Task: estimate the HSE06+SOC result for p-type transport in CaFe2O4-type Y2SrO4.
Answer: 300 K Seebeck coefficient when doped to 1e+18 carriers per cubic centimeter 637 uV/K, 300 K Seebeck coefficient when doped to 1e+19 carriers per cubic centimeter 439 uV/K, 300 K Seebeck coefficient when doped to 1e+20 carriers per cubic centimeter 250 uV/K and 300 K Seebeck coefficient when doped to 1e+21 carriers per cubic centimeter 101 uV/K